First-principles data

When Au2 Bi2 In1 [P21/m] ((100) in-plane biaxial strain of -0.8%) is calculated with DFT-PBEsol, the volume is 25.5 Å³ per atom.
When HgSnS [Cmcm] (at 1 GPa) is calculated with r2SCAN+rVV10, the calculated band gap is 0.00 eV.
When Ti2TaIr [Ama2] is calculated with PET-MAD-S 1.6 (machine-learned potential), the energy of formation is -0.59 eV per atom.
When LaFCl2 [R3m] (+0.5% uniaxial strain along [1-100]) is calculated with rSCAN, the hole mass (harmonic mean over directions) is 1.314 m_e.
When Cu1 Ni3 [Pmmn] is calculated with DFT-PBEsol, the net moment is 0.37 μB per atom.
When Pt12CoNi2 [I4/m] is calculated with PBEsol+DMFT, the calculated band gap is 0.00 eV.
We ran Stillinger-Weber (force field) on Cd2 Hg3 Te5 [R3m] (remark: without LO-TO splitting) and found that its top optical phonon is 198 cm⁻¹.
We ran DFT-PBEsol on Fe1 Pd4 [I4/m] (ferromagnetic alignment) and found that its largest spin moment on one atom is 3.229 μB, its density of states within about 0.4 eV of the Fermi level is 1.069 states/eV per atom and its spin polarisation near the Fermi level is -32.94 %.
When Hf1 Ir4 Ti1 Zn2 [P4/mmm] (P4/mmm ordered phase, 100% dissimilar pairs) is calculated with DFT-r2SCAN, the density of states within about 0.4 eV of the Fermi level is 0.212 states/eV per atom.
When Ag1 In2 Ni1 Pd2 [P3m1] ((11-20) in-plane biaxial strain of -1%) is calculated with DFT-r2SCAN, the strain normal to the (11-20) plane is 0.934 %.
When Te1 Tl1 [I4/mcm] (with the lattice vectors of TlSe) is calculated with SCAN, the density of states within about 0.2 eV of the Fermi level is 0.127 states/eV per atom.
We ran DFT-PBEsol on Pb2ZrTaO6 [Fm-3m] and found that its Poisson's ratio (Hill average) is 0.393, its longitudinal speed of sound in a polycrystal is 5.049 km/s, its transverse speed of sound in a polycrystal is 2.123 km/s and its elastic Debye temperature is 298.6 K.
When Al4 Mg1 O8 Zn1 [F-43m] (under an applied pressure of 8 GPa) is calculated with DFT-PBEsol, the volume is 9.1 Å³ per atom.
We ran DFT-r2SCAN on MoZnO2 [R-3m] and found that its calculated band gap is 0.00 eV.
When Hf3 N8 Sc5 [R-3m] is calculated with AM05 (remark: doubtful: it includes the strain energy of another functional's geometry), the energy of formation is -2.26 eV per atom.
When O2 Zn1 [Fm-3m] is calculated with TPSS (remark: doubtful: it includes the strain energy of another functional's geometry), the energy relative to the Pa-3 structure is 561.4 meV/atom.